bilayer of H-WSTe (S-W-Te from the bottom) on H-WSTe (Te-W-S from the bottom) in AbA CbC stacking, bottom-up stacking notation, uppercase anions by r2SCAN+rVV10 (remark: not checked against measurements) → energy of the valence band top at the Gamma point measured from the vacuum level above -3.724 eV, contribution of layer 1 from the bottom to the valence band maximum 50 %, contribution of layer 2 from the bottom to the valence band maximum 50 %, EC − E_vac,top at 0.56 of the Γ→K path -3.138 eV, CBM weight on layer 1 from the bottom 50 %, CBM weight on layer 2 from the bottom 50 %
bilayer of GaSe-type Ga2SeTe (Se-Ga-Ga-Te from the bottom) in AbbA CbbC stacking, bottom-up stacking notation, uppercase anions by rev-vdW-DF2 with spin-orbit coupling (remark: not checked against measurements) → energy of the valence band top at the Gamma point measured from the vacuum level above -4.721 eV, contribution of layer 1 from the bottom to the valence band maximum 100 %, contribution of layer 2 from the bottom to the valence band maximum 0.00 %, E_CBM(Γ) − E_vac (top side) -4.151 eV, CBM weight on layer 1 from the bottom 24 %, CBM weight on layer 2 from the bottom 76 %